First-principles data

formula & space group & functional & formation energy [eV/atom] \\
\hline
Rb2Pd3Se4 & Fmmm, #69 & r²SCAN & -0.83 \\
Ba6Mg20In3 & R-3m, #166 & r²SCAN & -0.17 \\
MoSn15Ge8Si8 & C2, #5 & r²SCAN & 0.16 \\
MgBe2F6 & C2 & HSEsol & -3.48 \\
K6TaNb5O18 & Pm, #6 & r²SCAN & -2.80 \\
Ba3SbTe & P3m1, #156 & r²SCAN+rVV10 & -1.37 \\
Ag8Cd3MnSn4Te12SeS3 & Pm & r²SCAN+rVV10 & -0.26 \\
Zn3BeO4 & Cm, #8 & HSE & -1.77 \\
FeVSi2O6 & Pna21, #33 & r²SCAN+U & -2.62 \\
Cs2Ru8Ir4Al7Ge3Si2 & I4/mmm, #139 & r²SCAN & -0.63 \\
Co2ZrGe & Pnma, #62 & r²SCAN & -0.35 \\
Mg2Ni2Ta2O9 & Pbcn & r²SCAN+U & -2.67 \\